Simulation summary

Q: What does hybrid DFT (HSE06) give for LaBi5O9 (space group Cm)?
A: The calculated band gap Eg is 2.1 eV.